{"compound": "Lu + Tl system (two neutral atoms in free space)", "system": "head-on approach along the lowest potential curve found, at the stated c.m. energy", "method": "scalar-relativistic LDA", "remark": "not checked against measurements", "distance of closest approach (at 300 eV) [Å]": 1.011, "distance of closest approach (at 1000 eV) [Å]": 0.772, "distance of closest approach (at 3000 eV) [Å]": 0.584}
{"compound": "the reaction 5/9 Al3Sc(s) + Al(CH3)2Cl(g) → 2/3 Al4C3(s) + 1/3 ScCl3(s) + 2/9 ScH2(s) + 25/9 H2(g)", "method": "RPBE//rev-vdW-DF2", "remark": "this method missed its lab check, putting depositions too far uphill", "electronic reaction energy [eV]": 0.68, "reaction free energy with each gas at 1 bar (200 °C) [eV]": -0.25, "reaction free energy with each gas at 1 bar (300 °C) [eV]": -0.34, "reaction free energy with each gas at 1 bar (400 °C) [eV]": -0.44}
{"compound": "adlayer of CuCp on Al-terminated θ-CuAl2(001)", "system": "surface cell area 1.46 nm²", "method": "RPBE//rev-vdW-DF2", "remark": "not checked against measurements", "mean formation energy per adsorbate (0.7 per nm², against Cu(s), CH4(g) and H2(g)) [eV]": 6.49, "mean formation energy per adsorbate (1.4 per nm², against Cu(s), CH4(g) and H2(g)) [eV]": 6.54, "mean formation energy per adsorbate (2.1 per nm², against Cu(s), CH4(g) and H2(g)) [eV]": 6.55, "mean formation energy per adsorbate (2.7 per nm², against Cu(s), CH4(g) and H2(g)) [eV]": 6.58, "mean formation energy per adsorbate (3.4 per nm², against Cu(s), CH4(g) and H2(g)) [eV]": 6.80, "mean formation energy per adsorbate (4.1 per nm², against Cu(s), CH4(g) and H2(g)) [eV]": 6.99}
{"compound": "gaseous Pd(O2CH)", "system": "name: (formato)palladium", "method": "r²SCAN-D4//ωB97X-D3(BJ)", "remark": "not checked against measurements", "vertical ionization energy [eV]": 9.13, "adiabatic ionization energy [eV]": 8.89, "adiabatic electron affinity (the anion is rearranged) [eV]": 1.44, "anion vertical detachment energy (the anion is rearranged) [eV]": 2.02}
{"compound": "oxygen interstitial (O_i) in a-In-Ga-Zn-O with In:Ga:Zn = 1:2:1", "system": "mean over sites, Fermi level at the conduction band minimum, against ½O2", "method": "r²SCAN", "remark": "a learned potential made the glass; not checked against measurements, and a related check on crystals missed", "formation energy (charge 0) [eV]": 0.79, "formation energy (charge -2) [eV]": -1.14}
{"compound": "gas-phase dissociative ionization e⁻ + P(tBu)Cl2 → P(tBu)Cl + Cl⁺ + 2 e⁻", "method": "B2GP-PLYP-D3(BJ)//ωB97X-D3(BJ)", "remark": "not checked against measurements", "thermochemical threshold energy at 0 K [eV]": 16.30}
{"compound": "O + Ge system (two neutral atoms in free space)", "system": "head-on approach along the lowest potential curve found, at the stated c.m. energy", "method": "scalar-relativistic MP2", "remark": "not checked against measurements", "distance of closest approach (at 1000 eV) [Å]": 0.3984, "distance of closest approach (at 3000 eV) [Å]": 0.2549}
{"compound": "gaseous Co(C2Me2)(CO)(NO)", "system": "name: (2-butyne)(carbonyl)(nitrosyl)cobalt", "method": "B2GP-PLYP-D3(BJ)//ωB97X-D3(BJ)", "remark": "not checked against measurements; the double hybrid and the other functionals disagree", "adiabatic electron affinity [eV]": -0.04}
{"compound": "S substituting for Si at the Σ9 (221)[1-10] symmetric tilt grain boundary in fluorite CoSi2", "system": "one solute atom per 1.27 nm²", "method": "GGA-PBEsol", "remark": "not checked against measurements", "Rice-Wang change in the work of separation per solute atom (negative if embrittling) (solute at its most stable site on either fracture surface) [eV]": -1.09}
{"compound": "ruthenium monoaluminide", "space_group": "Pm-3m, cubic", "system": "freestanding 0.78 nm thick membrane with (111) surface orientation, made, 9 atomic layers thick, Al-terminated top and bottom, top side covered with 6.5 ordered O adatoms per nm², current in the [1-21] direction at 300 K", "method": "RPBE on rescaled r²SCAN geometries", "remark": "not checked against measurements", "ballistic conductance per width (Fermi level shifted by -0.2 eV) [G₀/nm]": 5.90, "ballistic conductance per width (Fermi level shifted by -0.1 eV) [G₀/nm]": 5.13, "ballistic conductance per width (Fermi level shifted by +0.1 eV) [G₀/nm]": 5.35, "ballistic conductance per width (Fermi level shifted by +0.2 eV) [G₀/nm]": 5.81}
{"compound": "gas-phase dissociative electron attachment e⁻ + AsH2(SiMe3) → AsH(SiMe3) + H⁻", "method": "B2GP-PLYP-D3(BJ)//ωB97X-D3(BJ)", "remark": "not checked against measurements", "thermochemical threshold energy at 0 K [eV]": 2.52}
{"compound": "Rh atom occupying an Zr site in amorphous ZrB2", "system": "arithmetic mean over sites", "method": "PBEsol on r²SCAN geometries", "remark": "not checked against measurements; a learned potential made the glass; sites were chosen for an easy hop of the host's atom", "barrier to hop into a neighbouring Zr vacancy [eV]": 1.42}
{"compound": "O vacancy occupied by two H in amorphous In-Ga-Zn oxide with In:Ga:Zn = 2:3:1", "method": "r²SCAN", "remark": "a learned potential made the glass; not checked against measurements; the RPA puts such levels lower in energy", "standard deviation over sites of the transition level (+2/0) [eV]": 0.14, "standard deviation over sites of the transition level (+2/0, after any downhill hop at each charge) [eV]": 0.20}
{"compound": "molybdenum interstitial in amorphous Al2O3", "system": "EF at midgap", "method": "r²SCAN", "remark": "not checked against measurements; a learned potential made the glass; a higher charge may be more stable", "most stable charge state [e]": 3}
{"compound": "hexagonal wurtzite Al0.67Sc0.33N(0001) slab between the Ti-terminated (111) surfaces of two TiN electrodes shorted together", "system": "8 cation planes thick, ordered alloy with zigzag chains of the rarer cation, rock-salt TiN strained to fit the film, abrupt single-domain model, with 1/3 N removed for each outermost cation at its top interface, polarized away from the top interface, at the interface that the polarization points away from", "method": "r²SCAN+rVV10", "remark": "not checked against measurements; the electrode is strained by up to 5.6%", "areal density of contacts from the film's N to the electrode's Ti [per nm²]": 21.7, "shortest length of contacts from the film's N to the electrode's Ti [Å]": 2.23, "mean length of contacts from the film's N to the electrode's Ti [Å]": 2.33, "areal density of contacts from the film's Al to the electrode's Ti [per nm²]": 25.3, "shortest length of contacts from the film's Al to the electrode's Ti [Å]": 2.53, "mean length of contacts from the film's Al to the electrode's Ti [Å]": 2.95}
{"compound": "α-Al2O3", "space_group": "R-3c", "system": "Si on Al's site", "method": "HSE", "remark": "the host's gap may be too narrow; this method missed its lab check", "transition level above valence band (+1/-1) [eV]": 7.22, "transition level below conduction band (+1/-1) [eV]": 0.89}